monoclinic TlBi intermetallic in P2$_1$/m, #11, (0 1 2) surface plane
functional: RPBE
remark: perhaps lowered by a distortion
surface energy: 0.06 J/m²